Computed values

- SrPdBr6 (R-3, No. 148): TPSS (remark: doubtful: it includes the strain energy of another functional's geometry) formation energy -0.94 eV per atom
- ScNiC2 (P4/nmm, No. 129): PET-OMat-S (machine-learned potential) formation energy -0.33 eV per atom
- Y4RuNi3 (I4/mmm, No. 139), I4/mmm order with 50% unlike pairs: SevenNet-l3i5 (machine-learned potential) transverse speed of sound in a polycrystal 1.899 km/s, elastic Debye temperature 236.0 K
- CoNiC2 (Pm, No. 6): PBEsol+SOC density of states within about 0.2 eV of the Fermi level 0.791 states/eV per atom
- Rh7Cd (Fm-3m, No. 225): HSE06 calculated band gap 0.00 eV
- Mo3Cr2 (P4/mmm, No. 123): WC density of states within about 0.2 eV of the Fermi level 0.654 states/eV per atom
- MoAlO2 (R-3m, No. 166): r2SCAN volume 11.0 Å³ per atom
- ordered PtSi0.25Ge0.75 (Pmm2, No. 25), on the lattice of Sn4SiGe3: r2SCAN mean distance to the nearest neighbour 2.538 Å, mean distance from the Pt site to its 4 nearest neighbours 2.563 Å
- Ta6FeP2 (P-62m, No. 189), +1.12% shear strain between [1-100] and [11-20]: HSE06 calculated band gap 0.00 eV
- MoSe2 (C2/m, No. 12): rVV10 volume 21.6 Å³ per atom
- KAsS3 (Immm, No. 71): mBEEF (remark: doubtful: it includes the strain energy of another functional's geometry) formation energy -0.59 eV per atom
- Fr2ZnCdAs2 (P-6m2, No. 187), +0.5% biaxial strain in the (0001) plane: HSE06 energy relative to the unstrained cell 0.528 meV/atom, mean in-plane stress, positive in tension 0.484 GPa